Simulation summary

perovskite CaTiO3 with 1 Y for Ca and 1 Al for Ti in 8 formula units, one quasi-random cell, stress-free
functional: PBEsol
remark: not checked against measurements
formation energy relative to 0.875 perovskite CaTiO3 + 0.125 perovskite YAlO3: 20.0 meV per formula unit